clean Rh(111), C atom (in C5H4; bonded to H and 2 C, and to Rh of the surface; one of 4 alike) of the adsorbed product of the step C5H5* → C5H4* + H* (earlier: Cp is adsorbed alone), surface coverage 1.01 nm⁻² / r²SCAN ΔSCF on r²SCAN+rVV10 geometries (remark: not checked against measurements; the product may have lower forms) / core-level C 1s binding-energy shift (relative to C bonded to H and 2 C in gaseous CpH, C-C 1.35 to 1.46 Å, after adding the adsorbate-free surface's work function) -1.45 eV / initial-state part of the C 1s shift (relative to C bonded to H and 2 C in gaseous CpH, C-C 1.35 to 1.46 Å, after adding the adsorbate-free surface's work function) 1.75 eV / final-state (screening) part of the C 1s shift (relative to C bonded to H and 2 C in gaseous CpH, C-C 1.35 to 1.46 Å, after adding the adsorbate-free surface's work function) -3.20 eV
HfN in Fm-3m, K migration by the vacancy mechanism, on Hf's site, paired with a vacancy of Hf, rich limits set by the pure elements or spontaneous vacancies, ignoring other compounds / RPBE on r²SCAN geometries (remark: the same calculation in r2SCAN missed its lab check; diffusion in real samples may be far faster) / activation energy of diffusion with equilibrium vacancies (Hf-rich) 4.93 eV / activation energy of diffusion with equilibrium vacancies (N-rich) 4.17 eV
hydroxylated anatase TiO2(001) at a terminal OH coverage of 4.7 nm⁻², F atom (bonded to Mo; F-Mo 1.84 Å; one of 2 alike) of intact adsorbed MoF6, surface coverage 0.78 nm⁻² / HSE06 ΔSCF on r²SCAN+rVV10 geometries (remark: its lab check passed, but had no case like this; the real surface's full reconstruction is left out; at best metastable, as a reacted form is lower; less sure, as electrons probably drifted into a level that the hole pulls down) / core-level F 1s binding energy (from the vacuum level of the adsorbate-free surface, calibrated to one measured line) 690.61 eV
gas-phase dissociative ionization e⁻ + Cu(hfac)2 → Cu(hfac)⁺ + hfac + 2 e⁻, hfac: hexafluoroacetylacetonato / B2GP-PLYP-D3(BJ)//ωB97X-D3(BJ) (remark: not checked against measurements) / thermochemical threshold energy at 0 K 12.44 eV
the gas-phase abstraction SiH(N(CH3)2)3 + OH → SiH(N(CH2)(CH3))(N(CH3)2)2 + H2O / PW6B95-D3(BJ)//ωB97X-D3(BJ) / reaction enthalpy at 298 K -113.0 kJ/mol
Ge(111) with a single hydrogen atom chemisorbed on each first-layer germanium atom, etch step (*Ge)Ge(OH)3 + HF(g) → *GeH + GeF(OH)3(g) (HF breaking the last Ge-Ge back bond), periodic slab with a lateral area of 1.25 nm² / r²SCAN+rVV10 / change in the cell's outward dipole (at the transition state, from the surface before the step) -0.16 e Å / Hirshfeld charge of the reacting F atom (at the transition state) -0.24 e / Hirshfeld charge of the reacting H atom (at the transition state) 0.01 e / change in the cell's outward dipole (after the step, with any gaseous product gone, from the surface before the step) 0.08 e Å
amorphous 1:1:4 indium-gallium-zinc oxide, H atom (neighbours Ga at 1.61 Å (which has 3 O), Ga at 1.89 Å (4 O); nearest O at 2.35 and 2.60 Å) at an O vacancy holding one H (charge +1; as H on metal; the missing O was bonded to 2 Ga and 2 Zn; nearest metals Ga at 1.8 Å, Ga at 1.9 Å, Zn at 2.5 Å, Zn at 2.7 Å and Zn at 3.3 Å) / LAK on r²SCAN geometries (remark: such values missed their lab check, which had only other elements; a learned potential made the glass; includes a lasting rearrangement of the glass) / quadrupole coupling C_Q of ²H 0.082 MHz / field-gradient asymmetry η 0.14
amorphous InGaZnO4 slab bearing 6.9 OH per square nanometer of surface, band of the bend of NH bonded to C and Si (the lower in wavenumber of 2 such; one mode per cell) at the reacting site before the step O-H* + O-SiH2(NHtBu)* → (O)2SiH2* + tBuNH2 (earlier: SiH2(NHtBu)2 binds at O-H and loses NHtBu as tBuNH2), lateral cell size 1.2 nm² / rev-vdW-DF2 (remark: not checked against measurements; one small patch, and a learned potential made the glass) / infrared intensity (per cell, field normal to the surface) 0.8 km/mol
phosphosilicate glass (PSG) with P:Si = 1:8 (Si32P4O74 model), one Kr atom, at one cell's bottleneck, in a ring of 9 Si, 1 P and 10 O atoms, centred 1.37 Å from the nearest atom of the undisturbed glass, closest contact Kr to O 2.73 Å / r²SCAN+rVV10 (remark: the glass is a bond-switching model) / length of the hop over the barrier 3.6 Å / largest net move of an atom of the glass in the hop over the barrier 1.8 Å / barrier of that single hop from its shallower side (at coarser settings) 0.32 eV / barrier of that single hop from its deeper side (at coarser settings) 0.96 eV
amorphous In-Zn oxide (In:Zn = 1:5), 12 O atoms (those within 4 Å of the defect) at an O vacancy holding one H (charge +1; as H on metal; the missing O was bonded to 2 In and 2 Zn; nearest metals Zn at 1.9 Å, In at 2.2 Å, In at 2.4 Å, Zn at 2.7 Å and Zn at 3.6 Å) / DFT-r2SCAN (remark: not checked against measurements; a learned potential made the glass; without the cell's charged background, about 0.2 eV higher per unit of positive charge) / mean initial-state O 1s binding-energy shift (relative to the same atoms without the defect) 0.09 eV
substrate-free Hf0.5Zr0.5O2 film 2 cation layers thick, cut parallel to the (110) plane of the tetragonal P42/nmc crystal, hkl in the 3.6 × 3.6 × 5.2 Å setting, alternating-plane Hf/Zr ordering, in-plane lattice free to relax, areas as cut from the crystal, unpassivated / r²SCAN+rVV10 (remark: this method missed its lab check; the film left that phase as it relaxed, and what it became depends on the search) / change from the bulk in the spacing between cation layers 1 and 2 (counted from the surface, mean of both faces) -5.1 %
cluster of 4 Nb atoms on a MoTe2 monolayer, minimum-energy configuration found, non-reacted with the surface / DFT-PBEsol (remark: the same calculation in r2SCAN+rVV10 missed its lab check; rests on an intact structure that is metastable against reacting with the surface) / binding energy per atom against isolated adatoms (positive if bound) 2.22 eV / energy to detach one atom as an isolated adatom 3.05 eV / energy to split into adsorbed clusters of 2 and 2 atoms 4.29 eV
MgZn3Se4 in P-43m, Li on Zn's site, an ordered alloy, with the pure elements as reservoirs / rev-vdW-DF2 with HSE06 band edges (remark: not checked against measurements) / formation energy with Fermi level in mid gap -0.37 eV / most stable charge with Fermi level in mid gap -1 e
amorphous 3:1:2 indium-gallium-zinc oxide, O atom (bonded to 2 In and 2 Zn; 3.91 Å from the defect) at interstitial H (charge +1; as a hydroxyl; nearest metals Zn at 2.4 Å, In at 2.5 Å, Zn at 2.7 Å, In at 2.8 Å and Ga at 2.8 Å) / LAK on r²SCAN geometries (remark: such values missed their lab check; a learned potential made the glass) / quadrupole coupling C_Q of ¹⁷O 1.45 MHz
Si-doped BP (F-43m, 6.7×10²⁰ cm⁻³, 1.56% of B sites substituted), periodically repeated neutral dopants, lattice constants fixed at the undoped r2SCAN values, no SOC / HSE06 on r²SCAN geometries (remark: not checked against measurements) / shift of the valence band edge on doping (aligned at the host's cores) -0.025 eV / spectral weight kept by the valence band edge 100 % / share of the valence band edge on Si 0.5 % / shift of the conduction band edge on doping (aligned at the host's cores) -0.091 eV / spectral weight kept by the conduction band edge 98 % / share of the conduction band edge on Si 2.2 %
bare β-Si3N4(0001), reaction ZrCl4 → ZrCl3* + Cl* (dissociative adsorption), periodic cell with a 1.50 nm² cross section / RPBE//r²SCAN+rVV10 (remark: not checked against measurements) / adsorption energy before reaction (negative if bound) -3.44 eV / reaction energy (from the separated reactants to the product, at the best site found) -3.70 eV
Mo(110), with half a layer of O in threefold hollows (2×1), O atom (bonded to C and Si, and to Mo of the surface; one of 2 alike) of intact adsorbed Si(OEt)4, coverage 0.89 per nm² / r²SCAN on r²SCAN+rVV10 geometries (remark: at best metastable, as a reacted form is lower) / Bader charge of O (ground state) -1.37 e / Bader charge of O (with the core hole, counting its charge) -0.82 e / adsorbate's gain of Bader electrons with the core hole (which overstates the charge transfer) 0.31 / range of the initial-state O 1s shifts over the like atoms (highest less lowest) 0.05 eV
perovskite SrHfO3 with 1 La for Sr and 1 Li for Sr in 8 formula units, lowest arrangement found, stress-free, space group Pm, pseudocubic axes a ≤ b ≤ c / r²SCAN+rVV10 (remark: this method missed its lab check) / soft-mode frequency along a 92 cm-1 / soft-mode frequency along b 238 cm-1 / soft-mode frequency along c 190 cm-1 / soft-mode share of the ionic permittivity along a 0.15 / soft-mode share of the ionic permittivity along b 0.12 / soft-mode share of the ionic permittivity along c 0.12
hydroxylated wurtzite ZnO(0001) (5.6 bridging OH/nm²), band of the O-H stretch of hydrogen-bonded OH bonded to Hf and Zn (one mode per cell) at the reacting site after the step O-H* + HfCl4 → O-HfCl3* + HCl, lateral cell size 1.1 nm² / rev-vdW-DF2 (remark: not checked against measurements; the slab has an unscreened polarization field; the product may have lower forms) / infrared intensity (per cell, field normal to the surface) 23 km/mol
3C-silicon carbide, vacancy-mediated Sn diffusion on the Si sublattice, path: the lowest for long-range travel, charge +1 / DFT-r2SCAN (remark: not checked against measurements) / lowest principal value of the saddle's elastic dipole less the ground state's orientation average (positive if it expands the crystal) 6.4 eV / middle principal value of the saddle's elastic dipole less the ground state's orientation average (positive if it expands the crystal) 12.6 eV / highest principal value of the saddle's elastic dipole less the ground state's orientation average (positive if it expands the crystal) 35.0 eV
layered hexagonal polymorph of AlN (kept unbuckled) containing 2.08% silicon in its cation sublattice and 2.08% carbon in its anion sublattice, relaxed lattice parameters and positions (zero stress), one Al47SiCN47 SQS, no configurational averaging / HSE06 on r²SCAN+rVV10 geometries (remark: not checked against measurements) / energy relative to the wurtzite phase 229.5 meV per formula unit
Ni(111) at a terrace loading of 1.2 Cl/nm², etch step *NiCl + *Cl → NiCl2(g) (the Ni is an adatom, and takes Cl from the terrace), lateral cell area of 0.83 nm² / r²SCAN+rVV10 (remark: the open-shell product is less sure) / zero-point correction to the reaction energy (to the separated products) -0.03 eV
amorphous 1:2:1 indium-gallium-zinc oxide, In atom (bonded to 5 O and 1 H; to 5 O without the defect; 2.00 Å from the defect) at an O vacancy holding one H (charge +1; as H on metal; the missing O was bonded to 1 In and 2 Ga; nearest metals Ga at 1.9 Å, In at 2.1 Å, Ga at 2.4 Å, Zn at 2.8 Å and In at 3.6 Å) / DFT-r2SCAN (remark: not checked against measurements; a learned potential made the glass; without the cell's charged background, about 0.2 eV higher per unit of positive charge; with the core hole its sign may differ) / initial-state In 1s binding-energy shift (relative to its element's mean in the defect-free film) 0.87 eV / initial-state In 1s binding-energy shift (relative to the same atom without the defect) 0.47 eV
gaseous GeMe3(OiPr), name: isopropoxytrimethylgermane / binary-encounter-Bethe (BEB) theory on G0W0 levels//ωB97X-D3(BJ) (remark: not checked against measurements) / electron energy at the peak of the ionization cross section 72 eV
amorphous 2:1:2 indium-gallium-zinc oxide, O atom (of a hydroxyl; neighbours Zn at 2.07 Å (which has 4 O), In at 2.27 Å (6 O), In at 2.37 Å (6 O); H at 0.970 Å; 0.97 Å from the defect) at interstitial H (charge +1; as a hydroxyl; nearest metals Zn at 2.4 Å, In at 2.7 Å, In at 2.7 Å, In at 2.8 Å and Zn at 2.9 Å) / r²SCAN with half a core hole (remark: such values missed their lab check; a learned potential made the glass) / shift of the onset of the O K-edge absorption (relative to the same atom without the defect) 2.09 eV / shift of the centroid of the O K-edge absorption (relative to the same atom without the defect) 1.35 eV
interstitial O atom beneath the NiAl(100) surface with Al termination, O areal density 1.5 nm⁻², energetically preferred site in the top 2.15 Å of the solid / rev-vdW-DF2 / vibrational frequency of O in the fixed host (lowest of three modes) 305 cm⁻¹ / vibrational frequency of O in the fixed host (middle of three modes) 461 cm⁻¹ / vibrational frequency of O in the fixed host (highest of three modes) 491 cm⁻¹
reaction intermediate of MoH(O)2Br + AlH3 → MoH2(O)2 + AlH2Br (ligand exchange, gas phase), S = 0, has the new Mo–H bond and the Mo–Br bond to be cleaved, lacks the other reacting bonds / ωB97X-D3(BJ) / Al-Br distance (bond that the reaction forms) 5.06 Å / Al-Br Mayer bond order (bond that the reaction forms) 0.00
gas-phase ligand exchange Sc(N(CH3)2)3 + Zn(C2H5)2 → Sc(N(CH3)2)2(C2H5) + Zn(N(CH3)2)(C2H5) / PBE0-D3(BJ)//ωB97X-D3(BJ) (remark: not checked against measurements) / reaction enthalpy at 298 K 76.0 kJ/mol
ferroelectric lithium niobate in #161, Nb-site Fe, Δμi = 0 for all elements, relative to the elemental phases / r²SCAN with HSE06 band edges (remark: not checked against measurements) / formation energy with Fermi level in mid gap 6.61 eV / most stable charge with Fermi level in mid gap -2 e
exchange reaction RhCl3(g) + GeH4(g) → RhHCl2(g) + GeH3Cl(g) / ωB97M-V//ωB97X-D3(BJ) (remark: not checked against measurements; a ground state's spin is unsure) / activation enthalpy at 298 K (from separated reactants, triplet path) -42.1 kJ/mol
(110)-oriented copper with 2.8 × 10¹⁴ bromine atoms/cm² added to its bare surface, recoil ejection of Br from the surface, outward normal impulse on an outermost bromine atom bound to the surface via 2 copper neighbors, recoil energy 3.941 eV, one trajectory in a 0.72 nm² simulation cell at 0 K / r²SCAN molecular dynamics / greatest force pulling the Br back 1.96 eV/Å / rise of the Br at the greatest force 0.69 Å / angle of its flight from the normal (as the Br comes clear) 3 degrees / kinetic energy of its lateral motion (as the Br comes clear) 0.00 eV / kinetic energy of the slab (as the Br comes clear) 0.17 eV / largest displacement in the slab (as the Br comes clear) 0.22 Å
reaction Ni(dmap)2* → Ni(CH3N(CH3)CH2C(CH3)O)(dmap)* + H* on Ni/Si-terminated NiSi(111) precovered with 3.9 I per nm², 1.54 nm² cell, dmap: 1-dimethylamino-2-propoxide / optB88-vdW//rev-vdW-DF2 (remark: the same calculation in rev-vdW-DF2 missed its lab check on clean surfaces' barriers; the saddle has no imaginary mode on a rigid slab; any barrier to entering the layer is left out) / energy of the transition state relative to the gas-phase reactant -1.81 eV